## TiNi2Pd6 in C2/m
r2SCAN results
saturation magnetisation μ_0M_s: 0.17 T
Fermi-level spin polarization: -60 %

## Na3PuO4(OH)2 in Fdd2
r2SCAN+U results
saturation magnetisation μ_0M_s: 0.078 T

## Rb3Np2O5F2 in I4/mmm
r2SCAN results
saturation magnetisation μ_0M_s: 0.27 T

## K3La3UTe8 in R-3m
r2SCAN+rVV10 results
saturation magnetisation μ_0M_s: 0.039 T

## CuPtAsO6 in C2/c
r2SCAN+U results
saturation magnetisation μ_0M_s: 0.25 T
Fermi-level spin polarization: -97 %

## BaVO3 in Cm
r2SCAN+U results
saturation magnetisation μ_0M_s: 0.17 T

## GeTa3(PO4)6 in R3
r2SCAN results
saturation magnetisation μ_0M_s: 0.025 T

## Li2SrUF8 in I-4
r2SCAN+U results
saturation magnetisation μ_0M_s: 0.15 T